compound  space group  functional  remark  result
Ba2CaCl6  Immm, orthorhombic  r2SCAN+rVV10  -  average Ba Bader charge 1.62 e; average Ca Bader charge 1.66 e; average Cl Bader charge -0.82 e
LaRh3SnB  Cmcm  DFT (r2SCAN)  -  density of states at the Fermi energy 0.36 per eV per atom
Hf3Au  Pm-3n  DFT (r2SCAN)  metallic, and in good metals electrons carry most of the heat  B/G 2.04; longitudinal speed of sound 3.86 km s⁻¹; transverse speed of sound 2.10 km s⁻¹; vm 2.34 km s⁻¹; characteristic Debye temperature Θ 256 K; κL,min 0.61 W m⁻¹ K⁻¹
OsOCl2  Immm, orthorhombic  r2SCAN+rVV10  -  G-modulus 42.2 GPa; elastic modulus (E) 103 GPa; lateral contraction ratio ν 0.22; crystal density 6.32 g/cm³; bulk modulus 30.0 GPa; elastic anisotropy (universal index) 9.3
SrPd4Si4  I4/m  DFT (r2SCAN)  -  ⟨ε2^inter⟩ (800–2500 nm) 9.5
Ag3CuCl4  I-42m, tetragonal  r2SCAN+rVV10  -  electron effective mass 0.29 m₀
Li2PdF5  Cmcm  DFT (r2SCAN)  -  net magnetic moment μ 0.0 μB per atom
Y2IrGa8  P4/mmm, tetragonal  DFT (r2SCAN)  -  volume-normalised absorption cross-section of a small spherical particle in water over 400–700 nm 13 μm²/μm³; volume-normalised absorption cross-section of a small spherical particle in water over 700–1350 nm 4.1 μm²/μm³
Fe(SeO4)F  P-1  r2SCAN+U  -  calculated bandgap 2.9 eV
(NH4)2C6O8N6  C2/m, monoclinic  r2SCAN+rVV10 shifted to the HSE06 gap  -  refractive index at 47° from [001] at a wavelength of 589 nm 1.58; 589 nm refractive index along an indicatrix axis inclined at 23° to a 2.52; refractive index along the b axis at 589 nm 4.21
Sr3Ga2S6  C2/c, monoclinic  DFT (r2SCAN)  -  distance to the convex hull 52 meV atom⁻¹; crystal binding energy relative to isolated atoms 4.34 eV atom⁻¹; crystal density 3.63 g/cm³
Sr2Au7Zn  P-4m2  DFT (r2SCAN)  -  ρ × λ (worst axis) 20.2 ×10⁻¹⁶ Ω m²
RbNaIn4  P6/mmm, hexagonal  DFT (r2SCAN)  -  reflectivity (450 nm) 63 %; reflectivity (550 nm) 64 %; reflectivity (633 nm) 61 %; reflectivity (650 nm) 59 %
Na2LiNpCl8  P2/m, monoclinic  r2SCAN+U  -  electric field gradient Vzz at Na 1.06 ×10²¹ V/m²; EFG asymmetry parameter η at the Na site 0.30; abs(CQ) for Na 2.66 MHz; highest NQR transition frequency for Na 1.35 MHz; electric field gradient Vzz at Li -0.32 ×10²¹ V/m²; EFG asymmetry parameter η at the Li site 0.03
K2InNpCl6  C2/m  r2SCAN+rVV10  -  ΔEf -2.1 eV atom⁻¹
NaLi2RuH5  Immm  DFT (r2SCAN)  -  VB1–VB2 splitting 0.33 eV
BaScGe  P4/nmm, tetragonal  r2SCAN+rVV10  -  barium 5d density of states at the Fermi energy per eV per barium atom 0.50; scandium 3d density of states at the Fermi energy per eV per scandium atom 0.52; germanium 4s density of states at the Fermi energy per eV per germanium atom 0.005; germanium 4p density of states at the Fermi energy per eV per germanium atom 0.055
C10H10N2O  P-1  r2SCAN+rVV10 shifted to the HSE06 gap  -  zero-frequency electronic refractive index 1.85; clamped-ion dielectric permittivity ε(∞) 3.42; refractive index at 589 nm 1.93; long-wavelength birefringence 0.590; refractive-index anisotropy at 589 nm 0.724; reciprocal dispersive power 13
CaRuAl4Si2  P4/mmm, tetragonal  DFT (r2SCAN)  -  electric field gradient Vzz at Si 1.46 ×10²¹ V/m²; EFG asymmetry parameter η at the Si site 0.00
SeF  P1, triclinic  r2SCAN+rVV10  -  electron DOS effective mass 2.2 m₀; effective density of states in the conduction band at 300 K 8.3e+19 cm^-3; energy of the next conduction band above the lowest one 0.52 eV; valence-band hole effective mass 1.9 m₀; hole density-of-states effective mass 3.1 m₀; 300 K effective density of valence-band states NV 1.4e+20 cm^-3
WMoTe2Se2  P-6m2, hexagonal  r2SCAN + spin-orbit coupling  -  spin-orbit-induced spin splitting in the valence band 180 meV; SOC-induced conduction-band spin splitting 25 meV
Sr2IrAgC  P4/mmm, tetragonal  DFT (r2SCAN)  -  11 component of the elastic stiffness tensor in Voigt notation 114 GPa; 12 component of the elastic stiffness tensor in Voigt notation 20.2 GPa; 13 component of the elastic stiffness tensor in Voigt notation 19.7 GPa; 33 component of the elastic stiffness tensor in Voigt notation 356 GPa; 44 component of the elastic stiffness tensor in Voigt notation 16.6 GPa; 66 component of the elastic stiffness tensor in Voigt notation 22.5 GPa
AuBi2  P-3m1, trigonal  r2SCAN+rVV10  -  average Au Bader charge -0.71 e; average Bi Bader charge 0.36 e
Ca3SF3  R-3, rhombohedral  DFT (r2SCAN)  -  electron DOS effective mass 2.2 m₀; effective density of states in the conduction band at 300 K 8.3e+19 cm^-3; energy of the next conduction band above the lowest one 0.34 eV; valence-band hole effective mass 5.7 m₀; hole density-of-states effective mass 14 m₀; 300 K effective density of valence-band states NV 1.3e+21 cm^-3
YFeIrGe2  I-4m2, tetragonal  DFT (r2SCAN)  -  net magnetic moment μ 0.0 μB per atom
CaNi6Ga4  P-6m2, hexagonal  DFT (r2SCAN)  -  volume 14 Å^3/atom
Fe2PdBr6Cl2  P-3, trigonal  r2SCAN+U+rVV10 shifted to the HSE06 gap  -  calculated energy difference ΔE (absorption onset minus band gap) 0.28 eV; photon energy hν at the 10 per micron onset of direct absorption 2.39 eV; direct optical absorption coefficient α at λ = 589 nm 0.00 per μm; maximum theoretical PV efficiency for a 0.5-micrometer-thick absorber (direct absorption only) 13.4 %
Rb4Mg3VF12  Im-3m, cubic  r2SCAN+U  -  electron DOS effective mass 0.30 m₀; effective density of states in the conduction band at 300 K 4.1e+18 cm^-3; energy offset of the next same-spin conduction band 0.41 eV; exchange splitting between the conduction band minima of the two spin channels 0.16 eV; hole density-of-states effective mass 44 m₀; 300 K effective density of valence-band states NV 7.3e+21 cm^-3
Gd(SeO4)Cl  C2/m  DFT (r2SCAN)  -  Cl 3p orbital occupancy per atom 5.5; occupied Cl 3p band center relative to the valence band maximum -1.11 eV; O 2p orbital occupancy per atom 4.8; occupied O 2p band center relative to the valence band maximum -3.36 eV
Sr2IrCu3Ga4  P-4m2, tetragonal  DFT (r2SCAN)  -  real permittivity ε′ at 633 nm -13; imaginary part of the dielectric function at 633 nm 13
Sr3ZnAl3  C2/m  DFT (r2SCAN)  -  44 component of the elastic stiffness tensor in Voigt notation 34.6 GPa; 55 component of the elastic stiffness tensor in Voigt notation 25.6 GPa; 66 component of the elastic stiffness tensor in Voigt notation 13.8 GPa; 15 component of the elastic stiffness tensor in Voigt notation 1.1 GPa; 25 component of the elastic stiffness tensor in Voigt notation 2.5 GPa; 35 component of the elastic stiffness tensor in Voigt notation -3.2 GPa
TmNiBi  F-43m, cubic  DFT (r2SCAN)  -  G-modulus 58.4 GPa; elastic modulus (E) 145 GPa; lateral contraction ratio ν 0.24; crystal density 11.2 g/cm³; bulk modulus 92.6 GPa; elastic anisotropy (universal index) 0.13